[HSE06] Pb2CdCl6 (space group Pmc21): calculated direct gap Eg^dir = 3.76 eV
[HSE06] SrPa2O6 (space group P63/mcm): calculated direct gap Eg^dir = 5.27 eV